Calculated properties

| crystal | space group | system | method | remark | computed width of the largest electronic gap close to E_F [eV] | computed energy gap between occupied and unoccupied states [eV] | experimental value |
|---|---|---|---|---|---|---|---|
| rock-salt BaO | Fm-3m | - | hybrid DFT (HSE06) | - | 3.314 | 3.314 | band gap = 4.2 eV (single crystal) |
| monoclinic AlGaMgO4 | No. 12 | - | PBEsol+D3(BJ) | - | 3.758 | 3.758 | - |
| Hg3S2F2 | I213 | neutral Hg vacancy, 28-atom cell | HISS | doubtful: the cell, or its vacuum, may be too small for this result | 3.627 | 3.627 | - |
| ScPS4 | - | neutral V_{S} (site 2 of 4) in a sheet, cell size N_atoms = 36 | BEEF-vdW | - | 1.563 | 1.563 | - |